Calculated properties

DFT (PBEsol) run on In₂IrSn₂ (Aea2, no. 41), 1 + 1 superlattice finished: average distance d_avg from In to the 9 nearest atoms = 3.111 angstrom